Ba₂Ir₉Al₉ in P4/nmm by r²SCAN => G 53 GPa, Young's modulus 125 GPa
Hf₄V₂O in Fd-3m by r²SCAN => G 69 GPa, Young's modulus 174 GPa
Sc3As2S in Immm by r²SCAN => G 67 GPa, Young's modulus 162 GPa
Sn₂TeSe in R3m by r2SCAN+rVV10 => G 21 GPa, Young's modulus 53 GPa
Na₂Hf₆P₃Te₆ in P-31m by r2SCAN+rVV10 => G 32 GPa, Young's modulus 79 GPa
HfZr₃Ti₅ in P-6m2 by r²SCAN => G 53 GPa, Young's modulus 134 GPa
Ag4Si5O12 in I-4 by r²SCAN => G 15 GPa, Young's modulus 37 GPa
MgNbRhZn in F-43m by r²SCAN => G 58 GPa, Young's modulus 155 GPa
LiCuO₂ in C2/m by r²SCAN => G 49 GPa, Young's modulus 124 GPa
LiZnGaSi₃S₃ in C2/m by r2SCAN+rVV10 => G 34 GPa, Young's modulus 87 GPa
ilmenite-type zinc metasilicate by r²SCAN => G 77 GPa, Young's modulus 206 GPa
Mg₂HgF₆ in P4₂/mnm by r²SCAN => G 30 GPa, Young's modulus 82 GPa
AcMg₃Sb₃ in R-3 by r2SCAN+rVV10 => G 26 GPa, Young's modulus 65 GPa
Re₄IrN in P-6m2 by r²SCAN => G 228 GPa, Young's modulus 575 GPa
Pt₄Si₇ in Pnma by r²SCAN => G 63 GPa, Young's modulus 165 GPa
Li₇Au₂ in P-3m1 by r²SCAN => G 7 GPa, Young's modulus 21 GPa